DFT results

compound; space group; functional; result
LiNbO3-type LiUO₃; -; r2SCAN+U; "calculated density 7.60 g cm⁻³; formation energy with respect to competing phases -34 meV atom⁻¹"
GdTa₃O₉; P2₁/m; hybrid DFT (HSE06); "Λ at κ_cum/κ_L = 0.5 (HSE06 phonon BTE, 300 K) 11.7 nm; fractional four-phonon scattering rate Γ_4/Γ_tot of heat-carrying phonons at 300 K from the HSE06 Boltzmann transport equation (BTE) 7.0 %"